formula; space group; case; theory; result
MgO6SiTe; P4_2nm, No. 102; -; r²SCAN; V/N 9.7 Å³/atom
Hf2Mo3Si; P6_3/mmc, No. 194; (20-23) surface plane; r²SCAN; surface energy per unit area 2.63 J m⁻²